First-principles data

NdLu₂Ni₉ in R-3m by r2SCAN => density ρ 10.14 g/cm^3, decomposition energy (negative if stable) -14 meV/atom, DOS at the Fermi level 0.74 per eV per atom